CdNpVO6 in C2/c, 237Np Mössbauer spectrum / DFT (r2SCAN) / Np isomer shift relative to NpAl<sub>2</sub> -20 mm/s
NpNiMgO<sub>6</sub> in C2/c, 237Np nuclear gamma resonance (NGR) spectrum / DFT (r2SCAN) / Np isomer shift relative to NpAl<sub>2</sub> -82 mm/s
NpTl<sub>4</sub>O<sub>5</sub> in I4/m, 237Np nuclear gamma resonance (NGR) spectrum / DFT (r2SCAN) / Np isomer shift relative to NpAl<sub>2</sub> -59 mm/s
NpSrLiO<sub>5</sub> in C2/c, 237Np nuclear gamma resonance (NGR) spectrum / DFT (r2SCAN) / Np isomer shift relative to NpAl<sub>2</sub> -84 mm/s / Mössbauer quadrupole coupling of neptunium -108.03 mm/s / V<sub>zz</sub> at the Np nucleus -55.2 ×10²¹ V/m² / quadrupole asymmetry parameter for neptunium 0.46
Mn<sub>2</sub>NpGe<sub>2</sub> in I4/mmm, 237Np nuclear gamma resonance (NGR) spectrum / DFT (r2SCAN) / Np isomer shift relative to NpAl<sub>2</sub> 18 mm/s
NpRb<sub>2</sub>O<sub>2</sub>Cl<sub>4</sub> in C2/m, 237Np nuclear gamma resonance (NGR) spectrum / DFT (r2SCAN) / Np isomer shift relative to NpAl<sub>2</sub> -45 mm/s
CsCuNpSe3 in Cmcm, 237Np Mössbauer spectrum / r2SCAN+rVV10 / Np isomer shift relative to NpAl<sub>2</sub> 3 mm/s
RbK3Np2Se6 in C2/m, 237Np Mössbauer spectrum / r2SCAN+rVV10 / Np isomer shift relative to NpAl<sub>2</sub> 1 mm/s
ordered K<sub>1.5</sub>Li<sub>0.5</sub>NpS<sub>3</sub> in C2/m, 237Np nuclear gamma resonance (NGR) spectrum / r2SCAN+rVV10 / Np isomer shift relative to NpAl<sub>2</sub> -4 mm/s
Np<sub>3</sub>SrK<sub>4</sub>O<sub>12</sub> in Im-3m, 237Np nuclear gamma resonance (NGR) spectrum / DFT (r2SCAN) / Np isomer shift relative to NpAl<sub>2</sub> -60 mm/s
NpCuCsTe<sub>3</sub> in Cmcm, 237Np nuclear gamma resonance (NGR) spectrum / r2SCAN+rVV10 / Np isomer shift relative to NpAl<sub>2</sub> 7 mm/s
SnNpHgBr<sub>6</sub> in P312, 237Np nuclear gamma resonance (NGR) spectrum / r2SCAN+rVV10 / Np isomer shift relative to NpAl<sub>2</sub> 1 mm/s
NpU<sub>2</sub>Na<sub>3</sub>N<sub>6</sub> in C2/m, 237Np nuclear gamma resonance (NGR) spectrum / DFT (r2SCAN) / Np isomer shift relative to NpAl<sub>2</sub> -19 mm/s
NpCsTe<sub>2</sub> in P6<sub>3</sub>/mmc, 237Np nuclear gamma resonance (NGR) spectrum / r2SCAN+rVV10 / Np isomer shift relative to NpAl<sub>2</sub> 25 mm/s
NpBiK<sub>2</sub>S<sub>4</sub> in P2/m, 237Np nuclear gamma resonance (NGR) spectrum / r2SCAN+rVV10 / Np isomer shift relative to NpAl<sub>2</sub> 22 mm/s
Np<sub>3</sub>YK<sub>4</sub>S<sub>8</sub> in R-3m, 237Np nuclear gamma resonance (NGR) spectrum / r2SCAN+rVV10 / Np isomer shift relative to NpAl<sub>2</sub> 22 mm/s
NpCoCa<sub>2</sub>O<sub>6</sub> in P2<sub>1</sub>/c, 237Np nuclear gamma resonance (NGR) spectrum / DFT (r2SCAN) / Np isomer shift relative to NpAl<sub>2</sub> -61 mm/s
Tl2CeNp2S6 in C2/m, 237Np Mössbauer spectrum / r2SCAN+rVV10 / Np isomer shift relative to NpAl<sub>2</sub> 13 mm/s
NpYSrO<sub>6</sub> in P-31c, 237Np nuclear gamma resonance (NGR) spectrum / DFT (r2SCAN) / Np isomer shift relative to NpAl<sub>2</sub> -82 mm/s / Mössbauer quadrupole coupling of neptunium 59.70 mm/s / V<sub>zz</sub> at the Np nucleus 30.5 ×10²¹ V/m² / quadrupole asymmetry parameter for neptunium 0.00
NpInPbCl<sub>6</sub> in P-31c, 237Np nuclear gamma resonance (NGR) spectrum / DFT (r2SCAN) / Np isomer shift relative to NpAl<sub>2</sub> 29 mm/s
Am<sub>2</sub>NpO<sub>6</sub> in P-3m1, 237Np nuclear gamma resonance (NGR) spectrum / DFT (r2SCAN) / Np isomer shift relative to NpAl<sub>2</sub> -13 mm/s
LiNiNpS3 in P21/m, 237Np Mössbauer spectrum / DFT (r2SCAN) / Np isomer shift relative to NpAl<sub>2</sub> 10 mm/s
NpCs<sub>2</sub>Br<sub>2</sub>Cl<sub>4</sub> in I4/mmm, 237Np nuclear gamma resonance (NGR) spectrum / DFT (r2SCAN) / Np isomer shift relative to NpAl<sub>2</sub> -5 mm/s
SnNpK<sub>2</sub>Cl<sub>8</sub> in P2/m, 237Np nuclear gamma resonance (NGR) spectrum / DFT (r2SCAN) / Np isomer shift relative to NpAl<sub>2</sub> -4 mm/s
Np<sub>3</sub>PaTl<sub>4</sub>O<sub>12</sub> in R-3, 237Np nuclear gamma resonance (NGR) spectrum / DFT (r2SCAN) / Np isomer shift relative to NpAl<sub>2</sub> -33 mm/s
NpBaLiTe<sub>3</sub> in Cmcm, 237Np nuclear gamma resonance (NGR) spectrum / r2SCAN+rVV10 / Np isomer shift relative to NpAl<sub>2</sub> 24 mm/s
NpCuF₆ in #2, 237Np Mössbauer parameters / DFT (r2SCAN) / Np isomer shift relative to NpAl<sub>2</sub> -5 mm/s
KNpB12 in Fm-3m, 237Np Mössbauer spectrum / DFT (r2SCAN) / Np isomer shift relative to NpAl<sub>2</sub> 35 mm/s
HgNpP<sub>2</sub>O<sub>8</sub> in C2/m, 237Np nuclear gamma resonance (NGR) spectrum / DFT (r2SCAN) / Np isomer shift relative to NpAl<sub>2</sub> -8 mm/s
NpSnCl6 in R-3, 237Np Mössbauer spectrum / DFT (r2SCAN) / Np isomer shift relative to NpAl<sub>2</sub> -3 mm/s
RbNpO<sub>11</sub>N<sub>3</sub> in R-3c, 237Np nuclear gamma resonance (NGR) spectrum / DFT (r2SCAN) / Np isomer shift relative to NpAl<sub>2</sub> -41 mm/s
NpTlKCl<sub>6</sub> in P-31c, 237Np nuclear gamma resonance (NGR) spectrum / DFT (r2SCAN) / Np isomer shift relative to NpAl<sub>2</sub> -5 mm/s